Computed values

a-InGaZnO4 (cooling rate 3 K/ps), In atom (neighbours O at 2.07, 2.11, 2.13, 2.20, 2.39 and 2.40 Å; nearest metal Zn at 2.84 Å; 5.5 Å from the defect) at an O vacancy with one H 2.8 Å away (charge 0; as H on metal; the missing O was bonded to 1 Ga and 3 Zn; the metals nearest to the vacant site are Zn at 1.9 Å, In at 2.2 Å, Zn at 2.6 Å, Zn at 2.7 Å and Zn at 3.1 Å) / DFT-r2SCAN (remark: a learned potential made the glass; it may ionize in a larger cell; this form is never the stable one in HSE06) / atomic s spin population ρ_s in the PAW sphere 0.002 electrons / p-orbital spin population in the atom's PAW sphere 0.001 electrons / d spin density integrated over the atom's PAW sphere 0.000 electrons